## Ir8Pt (101) surface in I4/mmm, 10.4 Å film
HSE results
work function: 5.21 eV

## ZrTi4Co (110) surface in P4/mmm, 8.3 Å film
GGA-PBEsol results
work function: 3.94 eV

## TiRuRhZn in P4mm, (110) surface, 8.6 Å film
r2SCAN+SOC results
work function: 4.62 eV

## CaMg5Cu2 (010) surface in Immm, 12.3 Å film
DFT-LDA results
work function: 3.50 eV

## PdNiIn3 in P-3m1, (11-20) surface, 8.9 Å film
rMS-RPBEl results
work function: 4.22 eV

## RuCu5 (100) surface in C2/m, 3.8 Å film
optB88-vdW results
work function: 5.03 eV

## Ti2Nb3Ru5 in C2/m, (100) surface, 19.4 Å film
HSEsol results
work function: 3.97 eV

## Ta2Ge (100) surface in Pnma, 6.8 Å film
r2SCAN+SOC results
work function: 3.48 eV

## TaNbGe (001) surface in Pnma, 16.9 Å film
HSE03 results
work function: 4.24 eV

## Co3Ni (100) surface in Pmmn, 11.9 Å film
r2SCAN+rVV10 results
work function: 5.05 eV

## PrSn3, (111) slab, about 8 Å thick
GGA-PBEsol results
work function: 3.99 eV

## TaCo2Ni in I-4m2, (100) surface, 5.4 Å film
GGA-PBEsol results
work function: 4.62 eV

## Y3Ru2Zn (101) surface in P4/mmm, 12.9 Å film
HSE results
work function: 3.33 eV

## TaRh3 (0001) surface in R-3m, 4.4 Å film
r²SCAN results
work function: 4.87 eV

## CaNbB4, (11-20) slab, about 8 Å thick, with Mg for the outermost Ca
r²SCAN results
work function: 4.39 eV

## Hf2CoSn (100) surface in P2_1/m, 16.3 Å film
GGA-PBEsol results
work function: 4.28 eV

## V8Au in I4/mmm, (110) surface, 18.8 Å film
vdW-DF3-opt1 results
work function: 4.81 eV

## Mo2Pd3 (001) surface in I4/mmm, 9.9 Å film
vdW-DF3-opt2 results
work function: 4.60 eV

## Ir2MnTe6, (010) slab, about 8 Å thick (on the ordered crystal's own axes), with Nb for the outermost Ir
GGA-PBEsol results
work function: 4.61 eV

## TaRh2Al in P4/mmm, (110) surface, 4.1 Å film
DFT-LDA results
work function: 4.50 eV

## TaNbCo2 (010) surface in P2_1/m, 5.9 Å film
DFT-LDA results
work function: 4.65 eV

## Nb3Pd, (010) film, about 9 Å thick ({110} on the underlying cubic axes), with V for the outermost Nb
r²SCAN results
remark: doubtful
work function: 4.03 eV

## SrMnNiAs2 (100) surface in I-4m2, 4.0 Å film
DFT-LDA results
work function: 4.37 eV

## CaNi4Sn6 in I-42m, (001) surface, 14.0 Å film
GGA-PBEsol results
work function: 4.37 eV

## CaY2Pd (110) surface in P4/mmm, 5.0 Å film
r²SCAN results
work function: 2.83 eV

## Ag7Al (100) surface in I4/mmm, 6.1 Å film
r²SCAN results
work function: 4.28 eV

## Pd3S (100) surface in Cmcm, 14.6 Å film
r2SCAN+SOC results
work function: 4.17 eV

## Ag2In3Bi (110) surface in Fmm2, 4.9 Å film
HSE results
remark: doubtful
work function: 4.32 eV

## ScO (11-20) surface in R-3m, 8.2 Å film
WC results
work function: 2.01 eV

## Ir5Rh4Co in P4/mmm, (101) surface, 10.6 Å film
r²SCAN results
remark: doubtful
work function: 4.71 eV

## Ti2NbRu3 (110) surface in P4/mmm, 8.7 Å film
r2SCAN+SOC results
work function: 4.54 eV

## Ti3Co2Au3 in P-62m, (10-10) surface, 17.6 Å film
GGA-PBEsol results
work function: 4.09 eV